HLE17 predicts that MoPt2Se6 in C2/m has a density of states within about 0.2 eV of the Fermi energy of 0.420 states/eV per atom, a spin polarisation in the vicinity of the Fermi level of 73.12 % and a largest single-site spin moment (m_max) of 2.359 Bohr magnetons.
r²SCAN+rVV10 predicts that Ta2W2Co in I4/mmm (on the lattice of Ta2W2Ru) has a density of states within about 0.2 eV of the Fermi energy of 0.470 states/eV per atom, a spin polarisation in the vicinity of the Fermi level of 45.95 % and a largest single-site spin moment (m_max) of 1.711 Bohr magnetons.
MVS predicts that MgSc2N in P63/mmc, No. 194 has a density of states within about 0.2 eV of the Fermi energy of 0.878 states/eV per atom.
r2SCAN gives YFeIn in C2/m a density of states within about 0.2 eV of the Fermi energy of 0.667 states/eV per atom, a spin polarisation in the vicinity of the Fermi level of -20.71 % and a largest single-site spin moment (m_max) of 2.439 Bohr magnetons.